First-principles data

TaNb4CN4 (No. 107), neutral missing Nb atom (site 1 of 4), 50-atom supercell by r2SCAN+SOC (remark: doubtful: the average over energy may be far from the value at the Fermi level itself, and can even change the other way) -> electronic DOS in a window of about ±0.4 eV centered on the Fermi energy 0.352 states/eV per atom
Sr2AuZn4Sn3 (No. 115), neutral missing Zn atom (site 3 of 3), 30-atom supercell by r2SCAN+SOC -> electronic DOS in a window of about ±0.4 eV centered on the Fermi energy 0.336 states/eV per atom
Au2Cu2Sn3Bi (No. 156) by AM05 -> electronic DOS in a window of about ±0.4 eV centered on the Fermi energy 0.410 states/eV per atom
TaNb4N5 (No. 8), O-for-N substitution (site 4 of 5), 20% O substitution by LDA (VWN) -> electronic DOS in a window of about ±0.4 eV centered on the Fermi energy 0.327 states/eV per atom
Mg13Mn (C2/m) by rMS-RPBEl (remark: not the ground state) -> electronic DOS in a window of about ±0.4 eV centered on the Fermi energy 0.448 states/eV per atom, spin polarisation of the electronic states near the Fermi level -17.52 %, largest on-site spin moment 3.705 μ_B
BaRh2Zn (No. 160), neutral Rh-on-Zn antisite defect, 32-atom supercell by HSE06 -> electronic DOS in a window of about ±0.4 eV centered on the Fermi energy 0.538 states/eV per atom
TaS2, sheet by MS-B86bl -> electronic DOS in a window of about ±0.4 eV centered on the Fermi energy 0.464 states/eV per atom
Au3Cu (No. 221) by PBEsol -> electronic DOS in a window of about ±0.4 eV centered on the Fermi energy 0.294 states/eV per atom
Y2Fe2CSi2 (No. 12), neutral missing Fe atom, 28-atom supercell by HSE12 -> electronic DOS in a window of about ±0.4 eV centered on the Fermi energy 0.258 states/eV per atom
SrPdSi (No. 198), Ag-for-Pd substitution, on 1 of 16 sublattice sites by r2SCAN+SOC -> electronic DOS in a window of about ±0.4 eV centered on the Fermi energy 0.299 states/eV per atom
HfTiAsP (No. 187), Zr-for-Hf substitution, on 1 of 8 sublattice sites by LDA -> electronic DOS in a window of about ±0.4 eV centered on the Fermi energy 0.355 states/eV per atom
CaTaGe (No. 129) by BEEF-vdW -> electronic DOS in a window of about ±0.4 eV centered on the Fermi energy 0.594 states/eV per atom
Pt7Cu (No. 225), Fe-for-Pt substitution (next to 12 Pt), on 1 of 28 sublattice sites by r2SCAN -> electronic DOS in a window of about ±0.4 eV centered on the Fermi energy 1.012 states/eV per atom, spin polarisation of the electronic states near the Fermi level -0.21 %, largest on-site spin moment 3.510 μ_B
Ta2NbCo2Cu (No. 139) by PBEsol -> electronic DOS in a window of about ±0.4 eV centered on the Fermi energy 1.009 states/eV per atom, ω_max(Γ) of the simulation cell 230.4 cm^-1, excess enthalpy over a mechanical mixture of P4/mmm Ta3Co2Cu and P4/mmm Nb3Co2Cu -4.926 meV per atom
Zr10AlSnSb4 (No. 5) by r2SCAN+SOC -> electronic DOS in a window of about ±0.4 eV centered on the Fermi energy 0.677 states/eV per atom
TaTi2Fe (No. 40) by r2SCAN-L -> electronic DOS in a window of about ±0.4 eV centered on the Fermi energy 1.108 states/eV per atom